Calculated properties

Q: What does HSE give for Ca_Sn in cassiterite (tin dioxide) (charge 0, spin 1, about C2v symmetry, nucleus: Sn with 6 O at 2.06 to 2.07 Å, 3.63 Å from the atom with the most spin, mean of 2 alike) (remark: the isotropic part lacks core polarization)?
A: The principal ¹¹⁹Sn hyperfine value (smallest in size) is 5.44 MHz, the principal ¹¹⁹Sn hyperfine value (middle in size) is 6.10 MHz and the principal ¹¹⁹Sn hyperfine value (largest in size) is 6.29 MHz.